Calculated properties

compound  theory  remark  migration barrier along the easiest direction, referenced to bulk [eV]  migration barrier in the easiest direction minus the bulk's, plus the segregation energy [eV]
diffusion of the pair of substitutional Cl and a vacancy on N sites along the (11-21) twin boundary in WC-type TaN  RPBE  not checked against measurements; not relaxed in its magnetic state  -0.04  -3.97